compound	space group	case	method	remark	result
a-HfO2 with an OH site density of 6.7 sites/nm²	-	reaction O-H* + Hf(MeCp)2Me(OMe) → O-Hf(MeCp)2(OMe)* + CH4 (Hf(MeCp)2Me(OMe) = methoxo(methyl)bis(methylcyclopentadienyl)hafnium) at a full inhibitor layer of aniline (bound by aniline + OH* → C6H6N* + H2O; 4.2 per nm²), in-plane cell area 1.19 nm², pressure of the gas 10 Pa	transition-state theory on optB88-vdW//r2SCAN+rVV10	not checked against measurements; a surface atom is drawn up, over an unknown barrier; from a constrained structure, not a true saddle; one patch of a glass that a learned potential made; with estimated vibrations	log10 of the rate constant of the reaction from the adsorbed state in s⁻¹ (250 °C) -22.5
interstitial B at the Σ5 (210)[001] symmetric tilt grain boundary in CsCl-type RuAl	-	one solute atom per 1.19 nm²	PBEsol	not checked against measurements	segregation energy from an interstitial site in bulk RuAl (negative if bound) (most stable site) -1.34 eV
[Ag(NH2OH)2(H2O)]⁺ in aqueous solution	-	T-shaped, singlet, ligand bound by 2 amine N, protonated at O on N ×2; ligand, in any protonation state: hydroxylamine	B3LYP-D4/C-PCM with no outer waters	-	highest harmonic wavenumber 3820 cm-1
amorphous InGaZnO4 of low density (5.53 g/cm³)	-	O atom (bonded to 3 In and 1 Ga; 3.90 Å from the defect) at an O vacancy (charge +2; the missing O was bonded to 3 In and 1 Ga; nearest metals Ga at 2.1 Å, In at 2.3 Å, In at 2.6 Å, In at 2.6 Å and Ga at 3.3 Å)	HSE06 on r2SCAN geometries	such values missed their lab check; a learned potential made the glass; includes a lasting rearrangement of the glass; the sign means little, as η is near 1	quadrupole coupling C_Q of ¹⁷O -2.07 MHz
fluorine-doped silicate glass (SiOF) with 7 at% F (Si36F8O68 supercell)	-	for a set of 5 structural models, each with 112 atoms	PBE0-D3(BJ) on r2SCAN+rVV10 geometries	the glass is a bond-switching model	theoretical median gap at Γ with tail states 8.45 eV
thiophene adsorbed on bare Cu2O(111)	-	molecularly adsorbed at 0.81 per nm²	r2SCAN+rVV10	-	net Bader charge on the adsorbate 0.06 e; vacuum level shift on adsorption -0.63 eV
amorphous Ga-Zn oxide (Ga:Zn = 1:5)	-	Ga atom (bonded to 4 O; 3.81 Å from the defect) at an O vacancy (charge +2; the missing O was bonded to 1 Ga and 3 Zn; nearest metals Zn at 2.1 Å, Zn at 2.2 Å, Zn at 2.3 Å, Ga at 2.4 Å and Zn at 3.5 Å)	HSE06 on r2SCAN geometries	such values missed their lab check; a learned potential made the glass; includes a lasting rearrangement of the glass	quadrupole coupling C_Q of ⁷¹Ga 17.1 MHz
isolated Cu adatom on Cu(111) with 0.25 ML I	-	-	r2SCAN+rVV10	the added element's arrangement is assumed	distance to the nearest Cu atom (at its lowest site) 2.49 Å; height above the clean surface's outermost atom (at its lowest site) -0.26 Å; Bader charge (at its lowest site) 0.32 e; magnitude of its Hirshfeld spin moment (at its lowest site) 0.00 μB
the gas-phase dissociative ionization e⁻ + CH3CHF2 → CH3CHF + F⁺ + 2 e⁻	-	parent molecule: 1,1-difluoroethane	ωB97M-V//ωB97X-D3(BJ)	-	thermochemical threshold energy at 0 K 22.62 eV
SiCl* + H* → HCl* + Si* on an Ni/Si-terminated NiSi(111) slab	-	-	harmonic transition-state theory on r2SCAN+rVV10//rev-vdW-DF2	the same calculation in rev-vdW-DF2 missed its lab check on barriers	log10 of the forward rate constant in s⁻¹ (200 °C, per site at unit coverages) -6.5; log10 of the forward rate constant in s⁻¹ (300 °C, per site at unit coverages) -3.1; log10 of the forward rate constant in s⁻¹ (400 °C, per site at unit coverages) -0.7; log10 of the backward rate constant in s⁻¹ (300 °C, per site at unit coverages) 10.7
HfZrO4	Pc	V_Zr center, polar orthorhombic phase, Hf and Zr in alternate (001) planes, charge -3, spin 1/2, about C1 symmetry, nucleus: O with 1 Hf at 2.12 Å, 1 Zr at 2.13 Å and 1 O at 2.20 Å, with the most spin	PBEsol on HSE06 geometries	this charge is never the stable one	isotropic ¹⁷O hyperfine coupling a -25.7 MHz; axial ¹⁷O hyperfine coupling b (A∥ = a + 2b) -102 MHz; quadrupole coupling eQVzz/h of ¹⁷O -10.6 MHz; net spin on the atom (in its Voronoi cell) 0.679 electrons
gas-phase reaction CBr2 → CBr + Br	-	-	a collision-limit estimate on CCSD(T)//PBE0-D3(BJ)	not checked against measurements	log10 of an upper bound on the high-pressure rate constant in s⁻¹ (200 °C) -12.4; log10 of an upper bound on the high-pressure rate constant in s⁻¹ (300 °C) -7.5; log10 of an upper bound on the high-pressure rate constant in s⁻¹ (400 °C) -4.0
clean (0001) face of Al2O3 in the alpha phase	-	surface Al atom (bonded to 3 O, and to O of the adsorbate; 0.2 Å above the adsorbate-free surface's top heavy atom) beside intact adsorbed acetylacetone (enol), adsorbed at a surface density of 0.73 × 10¹⁴ per cm²	r2SCAN+rVV10	at best metastable, as a reacted form is lower	shortest bond length Al-O 1.70 Å; longest bond length Al-O 1.71 Å; bond length Al-O (to the adsorbate) 2.15 Å
N dangling bond (backed by three Ga) with O in place of the N near the interface of Al2O3 on GaN(0001)	-	1.3 Å deep in GaN, interface 2, N-face (000-1) GaN/Al2O3	r2SCAN	one site in one model; shallow levels aren't counted	stable charge across the gap of GaN 0.00 e
beta-SiC	-	Ba_C center, each chemical potential set to the energy per atom of the pure element	HSE06	not checked against measurements	formation energy with Fermi level in mid gap 11.13 eV; most stable charge with Fermi level in mid gap 2 e; formation energy with Fermi level at valence band top (charge +4) 7.00 eV; formation energy with Fermi level at valence band top (charge +3) 7.82 eV; formation energy with Fermi level at valence band top (charge +2) 8.91 eV; formation energy with Fermi level at valence band top (charge +1) 10.56 eV
La3Ga	Pm-3m	geometry optimized at the r²SCAN level	PBEsol + Boltzmann transport with a constant mean free path	not checked against measurements; the lattice has imaginary phonons at 295 K in one or more functionals	transverse orbital magnetoresistance Δρ/ρ (averaged over three axes, with field times mean free path at 100 T nm) 1.8 %; transverse orbital magnetoresistance Δρ/ρ (averaged over three axes, with field times mean free path at 1000 T nm) 44 %; longitudinal orbital magnetoresistance Δρ/ρ (averaged over three axes, with field times mean free path at 100 T nm) 1.5 %; longitudinal orbital magnetoresistance Δρ/ρ (averaged over three axes, with field times mean free path at 1000 T nm) 35 %
CH3-terminated amorphous SiO2 (4.1 Si-CH3 nm⁻²)	-	C atom (bonded to 3 H and Al; one of 3 alike) of intact adsorbed AlMe3, adsorbed at a surface density of 0.69 × 10¹⁴ per cm²	r2SCAN ΔSCF on r2SCAN+rVV10 geometries	not checked against measurements; one small patch, and a learned potential made the glass; at best metastable, as a reacted form is lower	core-level C 1s binding-energy shift (relative to C bonded to 3 H and Al in gaseous AlMe3) -1.84 eV; initial-state part of the C 1s shift (relative to C bonded to 3 H and Al in gaseous AlMe3) -1.07 eV; final-state (screening) part of the C 1s shift (relative to C bonded to 3 H and Al in gaseous AlMe3) -0.77 eV
NH2/NH3-terminated AlN(0001), with NH2 on 3/4 and NH3 on 1/4 of the topmost Al atoms	-	reaction N-H* + HfCl4 → N-HfCl3* + HCl, in-plane cell area 1.00 nm², pressure of the gas 10 Pa	transition-state theory on optB88-vdW//r2SCAN+rVV10	not checked against measurements; the polar slab has an unscreened field	Arrhenius activation energy of desorption of the gaseous product (250 °C) 0.40 eV; log10 of the rate constant of desorption of the gaseous product in s⁻¹ (250 °C) 11.0
the gas-phase reaction Zr(MeCp)(NMe2)3 → Zr(MeCp)(NMe2)2 + NMe2	-	-	a collision-limit estimate on r2SCAN-D4//PBE0-D3(BJ)	not checked against measurements	log10 of an upper bound on the high-pressure rate constant in s⁻¹ (200 °C) -15.6; log10 of an upper bound on the high-pressure rate constant in s⁻¹ (300 °C) -9.4; log10 of an upper bound on the high-pressure rate constant in s⁻¹ (400 °C) -5.1
Si-doped Σ9 (221)[1-10] symmetric tilt grain boundary in bcc Mo	-	segregant areal density 1.12 nm^-2	PBEsol	the same calculation in r2SCAN missed its lab check	segregation energy from its most stable site in bulk Mo (negative if bound) (most stable site) -1.24 eV
H-covered Si(001)-2×1 with rebonded SB steps	-	reaction H* + H* → H2(g) (recombinative desorption) at the two atoms of the upper terrace's last dimer (Ge-H and Ge-H), 4.73 nm² cell	r2SCAN+rVV10	this method missed its lab check on barriers	activation barrier 2.08 eV; reverse barrier (from the adsorbed products) 0.65 eV
isolated neutral Ar–Ge atom pair	-	zero of energy at infinitely separated atoms, lowest electronic state obtained	scalar-relativistic ωB97M-V	not checked against measurements	interaction energy (1.8 Å apart) 4.349 eV; interaction energy (2 Å apart) 2.018 eV; interaction energy (2.2 Å apart) 0.905 eV; interaction energy (2.4 Å apart) 0.369 eV; interaction energy (2.6 Å apart) 0.117 eV; interaction energy (2.8 Å apart) 0.006 eV
C(CH3)N(CH3)SiHN(CH3) ring adsorbed on Co(0001)	-	-	rev-vdW-DF2	-	shortest bond from adsorbate C to surface Co 2.04 Å; shortest bond from adsorbate N to surface Co 2.00 Å; shortest bond from adsorbate Si to surface Co 2.19 Å; C-C bond length within the adsorbate 1.51 Å; longest C-N bond length within the adsorbate 1.48 Å; N-Si bond length within the adsorbate 1.85 Å
gaseous FeCp(CO)	-	name: carbonyl(cyclopentadienyl)iron	PBE0-D3(BJ)//ωB97X-D3(BJ)	not checked against measurements	vertical ionization energy 7.35 eV; vertical electron affinity 0.28 eV; adiabatic electron affinity 0.57 eV; anion vertical detachment energy 0.73 eV
Al(acac)I2* → AlI2* + acac* on the Al/Ni-terminated NiAl(110) surface	-	acac: acetylacetonate	rev-vdW-DF2	this method puts whole depositions too far uphill	reaction energy (each species adsorbed separately) 0.25 eV
pristine W(110)	-	reaction Mo(MeCp)(CO)2(NO) → Mo(MeCp)(CO)(NO)* + CO* (Mo(MeCp)(CO)2(NO) = dicarbonyl(methylcyclopentadienyl)(nitrosyl)molybdenum), A = 1.13 nm² per cell	r2SCAN+rVV10	this method missed its lab check on barriers	transition-state energy (relative to the separated reactants) -6.61 eV
the gas-phase reaction AlH2(EtCp) → AlH2 + EtCp	-	-	rev-vdW-DF2//PBE0-D3(BJ)	not checked against measurements	reaction enthalpy at 298 K 311.2 kJ/mol
reaction Ti(CH3NCH2)(N(CH3)2)Cl2* → Ti(N(CH3)2)Cl2* + CH3NCH2* on Si/Ti-terminated C54-TiSi2(131) (axes a < b < c)	-	-	RPBE//rev-vdW-DF2	-	activation barrier from the adsorbed reactant 0.22 eV
clean gold (111) surface	-	ordered monolayer of the thiol C7H8S (R-SH → RS* + ½ H2, R = benzyl), surface density 4.58 molecules per nm², 2 in each cell	rev-vdW-DF2	this kind of calculation missed its lab check; without the metal adatoms that real thiolates bind; such changes were mostly too negative; without the herringbone reconstruction	change in work function on coating -1.46 eV
C14 Laves phase ZrRe2	-	geometry optimized at the r²SCAN level	HSE06 + Boltzmann transport with a constant mean free path	the same calculation in r2SCAN missed its lab check	ordinary weak-field Hall coefficient at 295 K (negative if electron-like) (field along a) -0.827 ×10⁻¹⁰ m³/C; ordinary weak-field Hall coefficient at 295 K (negative if electron-like) (field along c) 3.54 ×10⁻¹⁰ m³/C; ordinary weak-field Hall coefficient at 295 K (negative if electron-like) (averaged over directions) 0.630 ×10⁻¹⁰ m³/C
gas-phase dissociative ionization e⁻ + c-C4H3F5 → C4H3F4⁺ (SMILES F[C]1CC(F)C1(F)F) + F + 2 e⁻	-	parent molecule: 1,1,2,2,3-pentafluorocyclobutane	r2SCAN-D4//ωB97X-D3(BJ)	-	thermochemical threshold energy at 0 K 13.43 eV
the first transition state in the aqueous cleavage of the Si-N bond of SiH(OH)2-NHSiH3 (a cluster model of silicon nitride) by water (helped by H3PO4)	-	3 further explicit waters, etchant at 1 mol/L, associative path; at this point: Si-O forms	ωB97M-V/SMD//B3LYP-D4	-	Si-N Wiberg bond order (bond to the leaving group) 0.51; intrinsic atomic orbital charge on the central Si 1.59 e; intrinsic atomic orbital charge on the leaving N -0.95 e; Si-O Wiberg bond order (forming bond) 0.20